Computed values

Compound; Space group; Case; Method; CBM depth below vacuum [eV]
lead tin sulfide (PbSnS2); Pmmn; (100) slab, film 8.2 angstroms in thickness; DFT (r2SCAN); 3.4
lanthanum titanium oxide (La2Ti2O7); C2/m; (110) slab, film 5.8 angstroms in thickness; DFT (r2SCAN); 2.1
calcium yttrium silver sulfide (CaYAgS3); P21/m; (100) slab, film 21.9 angstroms in thickness; hybrid DFT (HSE06); 4.4
Rb2P2MnS6(010) surface; P21/c; film 6.1 angstroms in thickness; DFT (r2SCAN); 2.3
KBaSb; P63/mmc; (11-20) surface, 8.9 Å film; WC; 2.6
In2SeS; Pmn21; (110) surface, 11.4 Å film; DFT (r2SCAN); 4.8
Bi2AgSe3Cl(010) surface; P21/m; film 8.2 angstroms in thickness; HISS; 4.2
ordered Sn0.5Ge0.5Se0.5Te0.5(11-20) surface; R3m; film 8.4 angstroms in thickness; LAK; 3.9